Simulation summary

h-boron nitride in P6$_3$/mmc, no. 194, interstitial manganese atom
functional: DD-RSH-CAM
remark: a lower state may be missing; a further charge may be stable; this method missed its lab check
highest stable charge: 2 e
lowest stable charge: -1 e

ZnInGaO4 in R3m, Au on Zn's site
functional: r²SCAN with HSE06 band edges
remark: this method missed its lab check
highest stable charge: 2 e
lowest stable charge: -1 e